1. Ba$_{2}$Sr$_{2}$Ti$_{2}$Se$_{5}$S$_{3}$ (P1, triclinic): r2SCAN+SOC E$_{f}$ -2.00 eV atom⁻¹